When Cu2ZnSiS4 [Pmn21] (+1.5% biaxial strain in the (001) plane) is calculated with DD-RSH-CAM, the calculated direct band gap is 3.204 eV. Measurements on unstrained Cu2ZnSiS4 (wurtz-stannite, Pmn21) find a smallest direct gap of 3.32 eV (300 K).
We ran PBEsol+D3(BJ) on CuIn4AlS8 [P-42m] and found that its calculated direct band gap is 0.628 eV.
When Ga5AlP6 [P3m1] is calculated with r²SCAN-L, the calculated direct band gap is 1.700 eV.
When AlGa₄AgSe₈ [P4̄2m, No. 111] is calculated with HISS+SOC, the calculated direct band gap is 2.114 eV.
When Si₂N₂O [Cmc2₁, No. 36] (+2.25% shear strain between [001] and [100]) is calculated with hybrid DFT (HSE06), the calculated direct band gap is 6.570 eV.
When RaTe [Fm-3m] is calculated with SCAN+rVV10, the calculated direct band gap is 2.363 eV.
We ran SCAN0 on Pb5SSe3Te [R3m] and found that its calculated direct band gap is 1.606 eV.
We ran DFT (r2SCAN) on tetragonal BaO2 [I4/mmm] (+1.5% uniaxial strain along [110]) and found that its calculated direct band gap is 2.704 eV.
We ran DFT (PBEsol) on InScYN₃ [P3m1, No. 156] (-2% biaxial strain in the (0001) plane) and found that its calculated direct band gap is 1.780 eV.
We ran HSE06+D3(BJ) on InSbS₃ [Pmn2₁, No. 31] and found that its calculated direct band gap is 1.416 eV.
We ran DFT (r2SCAN) on ZrHfGe₂O₈ [Cm, No. 8] (at 20 GPa) and found that its calculated direct band gap is 4.911 eV.
When CsBrF₆ [R3̄m, No. 166] (+2.25% biaxial strain in the (11-20) plane, other dimensions held) is calculated with SG4, the calculated direct band gap is 4.025 eV.
When ZnGa2SnAs4 [I-42m] (on the lattice of CdGa2SnAs4) is calculated with hybrid DFT (HSE06), the calculated direct band gap is 0.592 eV.
We ran HLE16 on H₄ZnO₂Br₂ [C2/m, No. 12] and found that its calculated direct band gap is 5.022 eV.
We ran hybrid DFT (HSE06) on BaRhO6I [P312] (+2.25% shear strain between [11-20] and [0001]) and found that its calculated direct band gap is 3.577 eV.
When MoY₆O₁₂ [R3̄, No. 148] (+3% uniaxial strain along [11-20], other dimensions held) is calculated with HSEsol, the calculated direct band gap is 3.708 eV.